Calculated properties

DFT-PBEsol predicts that an orthorhombic CsRb$_{2}$MgBr$_{5}$(100) slab (Immm, orthorhombic) (5.2 Å film) has an EA of 1.65 eV. DFT-HSE06 gives Ta2Co3Cu3 (Cm) a calculated E$_{gap}$ of 0.00 eV. rVV10 gives V4O9N (P1) (middle pair) a calculated largest energy gap near the Fermi level of 0.946 eV and a calculated ε(lowest unoccupied) − ε(highest occupied) of 0.569 eV. HSE06+D3(BJ) gives tellurium-site bismuth (next to 1 Mo and 2 Nb) in triclinic NbMo$_{3}$Se$_{6}$Te$_{2}$ (P1, triclinic) (1 in 4) (remark: doubtful: the average over energy may be far from the value at the Fermi level itself, and can even change the other way) an electronic density of states near the Fermi level (within about 0.4 eV) of 0.132 states/eV per atom. HISS gives a monoclinic Rh$_{2}$Ga$_{5}$(001) slab (C2/c, monoclinic) (10.7 Å film) (remark: doubtful: it includes the strain energy of another functional's geometry) a γ$_{surf}$ of 1.42 J m⁻². r²SCAN+SOC predicts that the (101) surface of Nb4SiBi2 (I4/mcm) (11.1 Å film) (remark: doubtful: it includes the strain energy of another functional's geometry) has a γ$_{surf}$ of 1.62 J m⁻². r²SCAN+rVV10 predicts that tetragonal Mn$_{2}$AgAl$_{3}$ (P4/mmm, tetragonal) has an electronic density of states near the Fermi level (within about 0.4 eV) of 0.409 states/eV per atom, a spin polarisation near the Fermi level of -11.10 % and a largest local spin magnetic moment μ$_{spin}$ of 2.855 Bohr magnetons. DFT-r2SCAN predicts that orthorhombic In$_{2}$SiSTe$_{2}$ (Fmm2, orthorhombic) has an electronic density of states near the Fermi level (within about 0.4 eV) of 0.398 states/eV per atom. rev-vdW-DF2 predicts that tetragonal WRu$_{3}$Si$_{2}$ (P4/mmm, tetragonal) has an electronic density of states near the Fermi level (within about 0.2 eV) of 0.370 states/eV per atom. HISS+SOC gives a monoclinic InGa$_{4}$AlSb$_{6}$(010) slab (Cm, monoclinic) (19.6 Å film) a calculated E$_{gap}$ of 1.18 eV. DFT-PBEsol gives cubic HfNb$_{2}$Mo (F$\bar{4}$3m, cubic) an electronic density of states near the Fermi level (within about 0.4 eV) of 1.368 states/eV per atom. r²SCAN+rVV10 predicts that the neutral lithium interstitial in triclinic AlBr$_{4}$ (P$\bar{1}$, triclinic) (30-atom cell, from the pure elements) (remark: doubtful: it includes the strain energy of another functional's geometry) has a defect formation energy of -2.13 eV.